Calculated properties

- complex of an O vacancy and 2 substitutional La (replacing 2 neighboring Hf) close to the amorphous HfO2/amorphous InGaZn4O7 interface, 0.2 Å into the amorphous HfO2 from interface 1: r²SCAN (remark: one site in one model; the same calculation in HSE06 missed its lab check) transition level above valence band of amorphous InGaZn4O7 (+2/0) 0.79 eV
- an O vacancy with added H near the interface of amorphous Al2O3 on amorphous InGaZn4O7, 0.7 Å into the amorphous Al2O3 from interface 1: HSE (remark: one site in one model; a metastable level; the passivant doesn't stay bonded at the defect; includes a wider rearrangement of the stack; its depth differs with its charge; this method missed its lab check) transition level above valence band of amorphous InGaZn4O7 (+2/+1) 1.16 eV